{"compound": "Cl_Ni substitutional defect at the (101) twin boundary in MnP-type NiSi", "system": "solute at its minimum-energy site, area per solute 1.01 nm²", "method": "DFT-r2SCAN", "closest Cl-Ni separation at the solute atom [Å]": 2.21, "closest Cl-Si separation at the solute atom [Å]": 2.98, "Bader charge of the Cl solute [e]": -0.59, "site volume of the Cl solute from Voronoi tessellation [Å^3]": 16.6}
{"compound": "Cl in place of Al at the Σ = 7 (321) symmetric tilt grain boundary (tilt axis [1̄11]) in CsCl-type NiAl", "system": "solute at its minimum-energy site, area per solute 0.92 nm²", "method": "DFT-r2SCAN", "closest Cl-Ni separation at the solute atom [Å]": 2.21, "closest Cl-Al separation at the solute atom [Å]": 2.39, "Bader charge of the Cl solute [e]": -0.79, "site volume of the Cl solute from Voronoi tessellation [Å^3]": 14.9}